In the lab, unstrained ZnO (P63mc) shows a hole mass of 0.59 m_e (overall value). At the WC level, wurtzite zinc oxide (space group P63mc, hexagonal) (+3.6% equibiaxial strain in (0001)) shows a harmonic average of the effective mass of holes over crystal directions of 0.384 m₀, an energy relative to the unstrained structure of 17.80 meV per atom and an avg. in-plane stress (+ = tension) of 6.379 GPa.
Experimentally, unstrained SiC (3C, F-43m) has a hole mass of 0.45 m_e. According to WC, 3C-SiC (space group F-43m) (-1% uniaxial strain along [110]) has a harmonic average of the effective mass of holes over crystal directions of 0.498 m₀.
According to PBEsol, O3-NaScO2 (space group R-3m) (remark: doubtful) has a harmonic average of the effective mass of holes over crystal directions of 0.973 m₀.
According to PBEsol, ScGaAl2N4 (space group P4mm, tetragonal) has a harmonic average of the effective mass of holes over crystal directions of 0.304 m₀, a Voigt–Reuss–Hill shear modulus of 171.6 GPa, an E_Hill of 412.3 GPa, an elastic stiffness c11 of 486.8 GPa and an elastic stiffness c12 of 45.11 GPa.
According to PBE, α-aluminum fluoride (remark: doubtful) has a harmonic average of the effective mass of holes over crystal directions of 3.029 m₀.
At the r²SCAN+D4 level, B2PSb (space group R3m, rhombohedral) shows a harmonic average of the effective mass of holes over crystal directions of 0.241 m₀.
At the PBEsol level, α-calcium fluoride (-1.5% equibiaxial strain in (001)) shows a harmonic average of the effective mass of holes over crystal directions of 1.841 m₀, an energy relative to the unstrained structure of 4.277 meV per atom and an avg. in-plane stress (+ = tension) of -2.914 GPa.
According to PBE, rhombohedral Al4C3 (space group R-3m) (at 20 GPa) has a harmonic average of the effective mass of holes over crystal directions of 0.803 m₀.
According to AM05, antifluorite lithium sulfide (space group Fm-3m, cubic) (-1.2% equibiaxial strain in (111)) has a harmonic average of the effective mass of holes over crystal directions of 0.719 m₀, an energy relative to the unstrained structure of 1.282 meV per atom and an avg. in-plane stress (+ = tension) of -1.172 GPa.
According to PBE, LaYO3 (lanthanum yttrium oxide) (space group P3m1, trigonal) has a harmonic average of the effective mass of holes over crystal directions of 1.122 m₀.
According to r2SCAN, rosiaite-type lead metaantimonate has a harmonic average of the effective mass of holes over crystal directions of 0.679 m₀.
According to r2SCAN, AlBP2 (space group P-4m2, tetragonal) (pressurized to 10 GPa) has a harmonic average of the effective mass of holes over crystal directions of 0.318 m₀.